Q: What does PBEsol on r²SCAN+rVV10 geometries give for anatase TiO2 ((100) film at -0.5% biaxial strain, space group Imma, the ideal anatase cell's axes) (remark: not checked against measurements)?
A: The mean Born effective charge of Ti along a is 6.50 e, the mean Born effective charge of Ti along b is 6.63 e, the mean Born effective charge of Ti along c is 5.73 e, the mean Born effective charge of O along a is -3.25 e, the mean Born effective charge of O along b is -3.32 e and the mean Born effective charge of O along c is -2.86 e.

Q: What does PBEsol on r²SCAN+rVV10 geometries give for TiO<sub>2</sub> in the rutile structure (film orientation: (101), in-plane lattice: clamped to RhO<sub>2</sub>, space group: P21/c, axes: ideal rutile cell) (remark: not checked against measurements)?
A: The mean Born effective charge of Ti along a is 6.52 e, the mean Born effective charge of Ti along b is 6.23 e, the mean Born effective charge of Ti along c is 7.59 e, the mean Born effective charge of O along a is -3.26 e, the mean Born effective charge of O along b is -3.12 e and the mean Born effective charge of O along c is -3.79 e.

Task: estimate the PBEsol on r²SCAN+rVV10 geometries result for the Ruddlesden-Popper phase Sr<sub>2</sub>TiO<sub>4</sub> with 2 La-for-Sr and 2 Sc-for-Ti substitutions per 4 formula units (lowest arrangement found, stress-free, space group Pc, the ideal Ruddlesden-Popper cell's axes a ≤ b) (remark: not checked against measurements).
Answer: mean Born effective charge of Ti along a 5.92 e, mean Born effective charge of Ti along b 5.92 e, mean Born effective charge of Ti along c 4.88 e, mean Born effective charge of Sc along a 4.85 e, mean Born effective charge of Sc along b 4.85 e and mean Born effective charge of Sc along c 3.78 e

Task: estimate the PBEsol on r²SCAN+rVV10 geometries result for anatase TiO2 with 2 Mg for Ti and 4 Ta for Ti in 12 formula units (lowest arrangement found, stress-free, space group P-1, the ideal anatase cell's axes a ≤ b) (remark: not checked against measurements).
Answer: mean Born effective charge of Ti along a 6.55 e, mean Born effective charge of Ti along b 5.99 e, mean Born effective charge of Ti along c 5.28 e, mean Born effective charge of Ta along a 6.46 e, mean Born effective charge of Ta along b 7.23 e and mean Born effective charge of Ta along c 6.32 e

Q: What does PBEsol on r²SCAN+rVV10 geometries give for a (110) SrTiO<sub>3</sub>/SrHfO<sub>3</sub> perovskite SL (alternating slabs 1 and 1 cation planes thick, cell and ions relaxed without stress, sp. gr. P21, pseudocubic axes ordered a ≤ b) (remark: not checked against measurements)?
A: The mean Born effective charge of Ti along a is 6.03 e, the mean Born effective charge of Ti along b is 6.09 e, the mean Born effective charge of Ti along c is 5.28 e, the mean Born effective charge of O along a is -2.90 e, the mean Born effective charge of O along b is -2.92 e and the mean Born effective charge of O along c is -2.68 e.

Q: What does PBEsol on r²SCAN+rVV10 geometries give for rutile TiO2 with 2 Sc for Ti and 1 W for Ti in 8 formula units (lowest arrangement found, stress-free, space group Imm2, the ideal rutile cell's axes a ≤ b) (remark: not checked against measurements)?
A: The mean Born effective charge of Ti along a is 5.76 e, the mean Born effective charge of Ti along b is 5.76 e, the mean Born effective charge of Ti along c is 7.13 e, the mean Born effective charge of Sc along a is 4.12 e, the mean Born effective charge of Sc along b is 4.12 e and the mean Born effective charge of Sc along c is 5.13 e.

Q: What does PBEsol on r²SCAN+rVV10 geometries give for rutile-structured TiO<sub>2</sub> with 1 lanthanum substituted for titanium and 1 interstitially incorporated hydrogen per 16 formula units (lowest in energy of the arrangements tried, relaxed to σ<sub>ij</sub> = 0, P1 space group, indexed on the ideal rutile cell with a ≤ b) (remark: not checked against measurements; the rutile cell is partly reconstructed; the rutile cell can't hold a distortion that may lower it)?
A: The mean Born effective charge of Ti along a is 5.90 e, the mean Born effective charge of Ti along b is 5.93 e, the mean Born effective charge of Ti along c is 7.12 e, the mean Born effective charge of La along a is 4.49 e, the mean Born effective charge of La along b is 4.47 e and the mean Born effective charge of La along c is 5.13 e.

Task: estimate the PBEsol on r²SCAN+rVV10 geometries result for anatase TiO2 with 1 Pb for Ti and 2 Ta for Ti in 8 formula units (lowest arrangement found, stress-free, space group P2, the ideal anatase cell's axes a ≤ b) (remark: not checked against measurements).
Answer: mean Born effective charge of Ti along a 6.06 e, mean Born effective charge of Ti along b 6.06 e, mean Born effective charge of Ti along c 5.18 e, mean Born effective charge of Ta along a 7.56 e, mean Born effective charge of Ta along b 7.56 e and mean Born effective charge of Ta along c 6.90 e